Compound	Symmetry	System	Theory	Volume [Å3/atom]
Pb9Si2C5	Pm	-	PBEsol	22
C2 Si1 Zr1	P6₃mc	-	PBE	13
O6 Ru1 Sn1 Sr2	I4/m	pressure: 2.5 GPa	PET-OMat-S (machine-learned potential)	13
ordered GdGe₀.₅Si₁.₅	Pnma	-	PBE+U	21